formula, space group, case, functional, remark, result
cubic CsTlAgTiF₆, F4̄3m, -, RPBE, doubtful: it includes the strain energy of another functional's geometry, E_form -2.5 eV/atom
hexagonal Al₂CO, P6̄m2, "(112̄0) surface plane, film 5.2 angstroms in thickness", PBE, -, electron affinity χ 3.1 eV